Within DD-RSH-CAM, Na on Ga's site in GaAl3P4 (P-43m) (an ordered alloy) is found to have an emission bandwidth at 300 K for electron capture by a center of charge -1 of 0.34 eV.